| Formula | Case | Functional | Remark | Result |
|---|---|---|---|---|
| surface reaction TiBr4* → TiBr3* + Br* on the Al-terminated γ-TiAl(110) surface | - | r²SCAN+rVV10//rev-vdW-DF2 | this method puts whole depositions too far uphill; the energy of spin polarization is rev-vdW-DF2's; the slab's lower magnetic state isn't used | reaction energy (each species adsorbed separately) 0.34 eV |
| a-InGaZnO4 (cooling rate 270 K/ps) | O atom (bonded to 2 In and 1 Ga; to 3 In and 1 Ga without the defect; 2.99 Å from the defect) at an O vacancy holding one H (charge -1; as H on metal; the missing O was bonded to 2 In and 1 Ga; nearest metals In at 1.8 Å, Ga at 2.1 Å, In at 2.4 Å, In at 3.5 Å and Ga at 3.5 Å) | r²SCAN | such values missed their lab check; a learned potential made the glass; it may ionize in a larger cell; metals trap two of the electrons, and in HSE06 such forms are almost never as stable as charge +1 | quadrupole coupling C_Q of ¹⁷O 3.91 MHz; field-gradient asymmetry η 0.55 |
| Ba-substituted polar orthorhombic ZrO2 with Ba on 6.25% of cation sites and 3.12% of the O sites vacant to compensate it | biaxially strained (0%) (111) film, one Zr30Ba2O62 special quasi-random supercell, monodomain state, direction 1 the long axis and direction 3 the polar axis, with P measured from fluorite | DFT-LDA | not checked against measurements | piezoelectric constant d33,f of a clamped film (along its normal) -4.26 pm/V |
| free-standing (011) slab of polar orthorhombic (Pca21) ZrO2 with 8 cation layers | c is the polar axis, NH on O sites at 1 per 38 Å² on each surface, faces assigned from the as-cleaved polarization | r²SCAN+rVV10 | not checked against measurements; the film left that phase as it relaxed, and what it became depends on the search | spacing between cation layers 7 and 8 (counted from the polarization's positive face) 1.173 Å |
| gas-phase dissociation Sn(iPr)(NMe2)2⁺ → Sn(iPr)(NMe2)⁺ + NMe2 | - | ωB97M-V//ωB97X-D3(BJ) | not checked against measurements | dissociation energy at 0 K 2.37 eV |
| otherwise hydrogen-covered silicon (110) face | band of the symmetric C-H stretch of CH3 bonded to Si (one mode per cell) at the reacting site before the step SiH2CH3* → SiH* + CH4(g) (at two bonded surface atoms (Si-SiH2CH3 and Si-H)), in-plane cell area of 1.3 nm² | GGA-PBEsol | not checked against measurements; rough, from few k-points | infrared intensity (per cell, summed over both in-plane directions) 1.9 km/mol |
| gaseous SrCl2 | name: strontium dichloride | ωB97M-V//ωB97X-D3(BJ) | - | change in the cation's energy on relaxing from the neutral's geometry -1.20 eV; change in the anion's energy on relaxing from the neutral's geometry -0.14 eV |
| CCO(ads) → CO(ads) + C(ads) on Ir(111) | - | optB88-vdW//rev-vdW-DF2 | the same calculation in rev-vdW-DF2 missed its lab check | activation barrier from the adsorbed reactant 0.54 eV |
| adsorbate-free Mo(110) surface | ordered monolayer of the carboxylic acid C9H18O2 (R-COOH → RCOO* + ½ H2, R = octyl), 4.77 molecules/nm², 1 per cell | optB88-vdW on rev-vdW-DF2 geometries | this kind of calculation missed its lab check; such changes were mostly too negative; noisy by about 0.05 eV; a carboxylate has bent over, and binds through its carbon too | change in work function on coating -0.84 eV |
| gaseous CoF3 | name: cobalt trifluoride | binary-encounter-Bethe (BEB) theory on Hartree-Fock orbitals with an ωB97M-V threshold | not checked against measurements; Hartree-Fock's electronic state may differ from DFT's | electron-impact ionization rate coefficient (Maxwellian electrons, kT = 2 eV) 7.6e-18 m³/s; electron-impact ionization rate coefficient (Maxwellian electrons, kT = 3 eV) 1.5e-16 m³/s; electron-impact ionization rate coefficient (Maxwellian electrons, kT = 5 eV) 2e-15 m³/s; electron-impact ionization rate coefficient (Maxwellian electrons, kT = 10 eV) 1.9e-14 m³/s |
| the reaction Ru(CH3C(O)CHC(CH2)O)(acac)(CO)2* → Ru(acac)(CO)2* + CH3C(O)CHC(CH2)O* on Ru(0001) precovered with 15.7 Si per nm² | 1.59 nm² cell, acac: acetylacetonate | optB88-vdW//rev-vdW-DF2 | this method puts whole depositions too far uphill; an adsorbed state may be short-lived; the search may have missed a lower arrangement of the layer | reaction energy (each species adsorbed separately) -1.80 eV |
| isolated neutral Fe–Re atom pair | lowest electronic state found, unrestricted calculation | scalar-relativistic r²SCAN | - | net number of unpaired spins (0.3 Å apart) 3; net number of unpaired spins (0.35 Å apart) 3; net number of unpaired spins (0.4 Å apart) 1; net number of unpaired spins (0.45 Å apart) 1; net number of unpaired spins (0.5 Å apart) 3; net number of unpaired spins (0.6 Å apart) 5 |
| hydroxylated monoclinic HfO2(-111) slab carrying 2.3 bridging and 2.3 terminal OH groups per square nanometer | gain peak (mostly the rock of CH3 bonded to N) in the infrared difference spectrum (after less before, reacting groups only, field normal to the surface, 20 cm-1 line width) of the step O-H* + SiMe2(NMe2)2 → O-SiMe2(NMe2)* + HNMe2, in-plane cell area of 1.3 nm² | r²SCAN+rVV10 | such values missed their lab check in r2SCAN+rVV10; the product may have lower forms | harmonic wavenumber 1115 cm-1 |
| a-Ta2O5 (4.7 OH/nm²) | inhibitor layer of trimethoxy(propyl)silane (bound by Si(nPr)(OMe)3 + H* → SiC5H13O2* + CH4O), surface cell area 1.27 nm², 0.8 molecules nm⁻² | r²SCAN+rVV10 | one patch of a glass that a learned potential made; the slab has a lower form | mean length of the Si-O bonds to the surface 1.60 Å; mean Bader charge of a molecule's largest adsorbed fragment 0.88 e; change in the cell's dipole moment from the uninhibited surface (positive if its positive end points outward) 0.14 e Å |
| gaseous RhHCl⁻ | anion of: chlorohydridorhodium | ωB97M-V//ωB97X-D3(BJ) | - | ground-state spin multiplicity 3 |
| α-cristobalite SiO2(101) surface with 4.9 single silanol groups per nm² | C atom (in CH3Cl3Ta; bonded to 3 H and Ta) of the adsorbed product of the step O-TaCl4* + AlMe3 → O-TaMeCl3* + AlMe2Cl (earlier: TaCl5 binds at O-H and loses Cl as HCl), coverage 0.61 × 10¹⁴ cm⁻² | r²SCAN ΔSCF on r²SCAN+rVV10 geometries | not checked against measurements; the product may have lower forms | core-level C 1s binding-energy shift (relative to C bonded to 3 H and Al in gaseous AlMe3) 0.17 eV; initial-state part of the C 1s shift (relative to C bonded to 3 H and Al in gaseous AlMe3) 1.23 eV; final-state (screening) part of the C 1s shift (relative to C bonded to 3 H and Al in gaseous AlMe3) -1.06 eV |